Calculated properties

According to LAK on r2SCAN geometries, a Zn atom (neighbours O at 1.94, 1.97, 2.03 and 2.24 Å; nearest metal Zn at 2.75 Å; 2.28 Å from the defect) at an O vacancy (charge +1; the missing O was bonded to 2 In and 2 Zn; nearest metals In at 1.8 Å, Zn at 2.3 Å, In at 2.6 Å, Zn at 3.2 Å and Zn at 3.3 Å) in amorphous ternary oxide containing indium and zinc in a mole ratio of 1 to 3 (remark: a learned potential made the glass; it may ionize in a larger cell; this form is never the stable one in HSE06) has a net s spin on the atom (in its PAW sphere) of 0.002 electrons, a net p spin on the atom (in its PAW sphere) of 0.004 electrons and a net d spin on the atom (in its PAW sphere) of 0.007 electrons.

At the r²SCAN level, a Si dangling bond (backed by three Si) near the interface of Si2N2O on Si(001) (1.0 Å into the Si from interface 2, total charge 0, reaction: Si-H → H in one of that atom's back bonds) (remark: one path at one site in one model; only H's modes are counted; the same calculation in HSE06 missed its lab check) shows a zero-point correction to the forward barrier (with hydrogen) of -0.062 eV, a zero-point correction to the forward barrier (with deuterium) of -0.044 eV, a zero-point correction to the reverse barrier (with hydrogen) of -0.028 eV, a zero-point correction to the reverse barrier (with deuterium) of -0.020 eV, a zero-point correction to the reaction energy (with hydrogen) of -0.034 eV and a zero-point correction to the reaction energy (with deuterium) of -0.024 eV.